DFT results

According to dielectric-dependent range-separated hybrid r²SCAN, Pd on Te's site in free-standing monolayer 2H-MoTe2 (remark: a charge is only barely stable; such values missed their lab check) has a donor level (+/0) above E_v of 0.08 eV, a donor level (+/0) below E_c of 1.82 eV and a (+1/0) charge transition level relative to the vacuum level of -5.32 eV.

According to DFT-PBEsol, P on O's site in wurtzite BeO in P63mc (neutral, 1 unpaired electron) (remark: its small supercell probably lowers the symmetry; from a small supercell, whose images affect the defect strongly; rough, as an atom is too loosely held to be harmonic) has a radial force constant of the shortest P–Be pair of 13.5 eV/Å², a k_stretch(P–Be) for the 2nd closest Be atom to P of 12.5 eV/Å², a P–Be stretching force constant for the 3rd nearest Be atom of 7.8 eV/Å² and a k_stretch(P–Be) for the 4th nearest Be of 8.7 eV/Å².

At the ωB97M-V/C-PCM//B3LYP-D4 with no outer waters and a literature proton hydration energy level, the aqueous acid–base equilibrium [PbCl2(H2O)] ⇌ H⁺ + [PbCl2(OH)]⁻ (remark: the same calculation in ωB97M-V/SMD missed its lab check) shows an acid dissociation exponent at 25 °C of 4.9.

At the DD-PBE0 level, O at an interstitial site in amorphous Ga-Zn oxide (Ga:Zn = 5:1 at. ratio) (peroxide configuration when the defect charge is 0, one O coordinated to Ga at 1.93 and 1.95 Å, the other to Ga at 2.02 and 2.04 Å, Fermi energy at the conduction band edge, relative to ½O2) (remark: a learned potential made the glass; not checked against measurements, and a related check on crystals missed; one site in one model; includes a lasting rearrangement of the glass) shows a formation energy in charge state 0 of 0.92 eV and a formation energy in charge state -2 of -3.76 eV.

According to DFT-HSE06, a vacancy of O in alpha-quartz SiO2 in P3221 (net spin 0 μB at charge 0 and 1 μB at charge -1) (remark: the same atoms are lower as another defect; from an extrapolated curve; such barriers missed their lab check, and real ones can be far lower) has a classical electron-capture energy barrier from the crossing of the configuration-coordinate curves, initial charge 0 of 0.45 eV and a Marcus electron-capture barrier, q = 0 of 0.44 eV.

At the r²SCAN with HSE06 band edges level, Zr-site Ga in ZrO2 in P4_2/nmc, no. 137 (growth conditions chosen to minimise the dopant's formation energy, chemical potentials of -3.57 eV (Ga) and -8.96 eV (Zr) referenced to the elements) (remark: not checked against measurements) shows a defect formation energy at the valence band maximum (q = +1) of 0.59 eV, a defect formation energy at the valence band maximum (q = 0) of 2.31 eV, a defect formation energy at the valence band maximum (q = -1) of 3.22 eV, a defect formation energy at the valence band maximum (q = -2) of 9.06 eV, a defect formation energy at the valence band maximum (q = -3) of 14.09 eV and a formation energy (E_F = E_g/2) of 0.36 eV.

Experimentally, InSb (F-43m) has a defect level above the valence band of 0.0091 eV (for Zn, acceptor) and a defect level above the valence band of 8 meV (for Zn, acceptor). At the r²SCAN+rVV10 with HSE06 band edges + a hydrogenic model with r²SCAN's band mass level, In-site Zn in zinc-blende InSb (remark: an unsure finite-size correction; spin-orbit coupling matters here, and is left out; this method missed its lab check) shows an acceptor level (0/−) above E_v of 0.02 eV and an acceptor level (0/−) below E_c of 0.34 eV.

According to r²SCAN molecular dynamics, the recoil ejection of O from the surface of bare wurtzite ZnO(10-10) (kick along the outward normal to the O atom, which has 3 O-Zn bonds to the surface and is outermost, 1.34 nm² cell at 0 K, one trajectory after a recoil of 7.07 eV) has an O height change z(5.95 fs) − z(0) of 0.54 Å, an O height change z(12.71 fs) − z(0) of 1.07 Å, an O height change z(19.88 fs) − z(0) of 1.50 Å, an O height change z(30.82 fs) − z(0) of 2.01 Å, an O height change z(43.82 fs) − z(0) of 2.50 Å and an O height change z(61.75 fs) − z(0) of 3.03 Å.

At the DFT-HSE06 level, interstitial O next to interstitial O in HfZrO4 in Pc (polar orthorhombic phase, Hf and Zr in alternate (001) planes, charge +1, spin 1/2, about C1 symmetry, nucleus: O with 2 Hf at 2.04 to 2.15 Å and 1 Zr at 2.19 Å, 2.44 Å from the atom with the most spin) (remark: this charge is never the stable one) shows a ¹⁷O HFC principal value A_ii (lowest in magnitude) of 2.21 MHz, a principal component of A(¹⁷O) with the second-largest magnitude of 2.57 MHz, a principal component of A(¹⁷O) with the largest absolute value of -25.0 MHz and a core-polarisation term of the isotropic ¹⁷O HFCC of 7.50 MHz.

According to ωB97M-V/C-PCM//B3LYP-D4, the aqueous cleavage of the Si-O bond of Si(OH)-O at a corner of the cube Si8O12, whose other corners bear H (a cluster model of SiO2) by water (3 additional explicit water molecules, pure water, associative mechanism) (remark: this method missed its lab check) has a largest free energy barrier at 25 °C measured from the reactants or any preceding minimum of 103.4 kJ/mol and a log10(k_Eyring/s⁻¹) per bond at 25 °C in pure water of -5.3.

At the PBE0-D3(BJ)//ωB97X-D3(BJ) level, the vapor-phase elimination of atomic F from TiF4(OH2) to give TiF3(OH2) (remark: not checked against measurements) shows a bond strength (BDE, 0 K) of 5.35 eV.

According to scalar-relativistic LDA, the Ar + Au system (two neutral atoms in free space) (lowest-energy electronic solution found, vs. two non-interacting atoms) (remark: not checked against measurements) has a pair interaction energy at an interatomic distance of 1.3 Å of 39.90 eV, a pair interaction energy at an interatomic distance of 1.4 Å of 25.81 eV, a pair interaction energy at an interatomic distance of 1.5 Å of 16.55 eV, a pair interaction energy at an interatomic distance of 1.6 Å of 10.49 eV, a pair interaction energy at an interatomic distance of 1.8 Å of 4.037 eV and a pair interaction energy at an interatomic distance of 2 Å of 1.421 eV.

At the DFT-r2SCAN level, a self-trapped-hole peroxide center with net charge +2 in amorphous In-Ga mixed oxide ([In]:[Ga] = 1:5) (in a few-Å radius around an O site at the VB edge, original nearest neighbors Ga 1.84 Å, Ga 1.89 Å, Ga 1.95 Å) (remark: a learned potential made the glass; not checked against measurements, and a related check on crystals missed; one site in one model) shows a transition level (2+/0) below E_c of 1.81 eV and a transition level (2+/0) above E_v of 0.23 eV.

According to RPBE//rev-vdW-DF2, the reaction RhCp(CO)2* → Rh(cyclo[CCHCHCHCH])(CO)2* + H* on Rh(111) precovered with 5.7 CO per nm² (1.57 nm² cell) (remark: the barrier may be too high, as the path starts above the reactants' lowest state) has a barrier height from the adsorbed reactant to the transition state of 1.42 eV, an activation energy of the reverse reaction from the separately adsorbed products of 1.15 eV and a transition-state energy relative to the gas-phase reactant of 0.31 eV.

According to HISS, V_O in a-InGaZnO4 (cooling rate 270 K/ps) (number of atoms: 168, sample index: 6) (remark: a learned potential made the glass; not checked against measurements) has an E_C − ε(+2/0) with each charge state at its lowest-energy site of 0.12 eV.

According to harmonic transition-state theory on rev-vdW-DF2, the reaction Al(acac)(CH3)* → Al(CH3)* + acac* on Ru(0001) (acac: acetylacetonate) (remark: this method missed its lab check on barriers) has a 200 °C forward rate constant, log10(k/s⁻¹) of 1.9, a 300 °C forward rate constant, log10(k/s⁻¹) of 4.0, a 400 °C forward rate constant, log10(k/s⁻¹) of 5.5 and a log10(k_rev/s⁻¹) at 300 °C, per site at unit coverages of 10.6.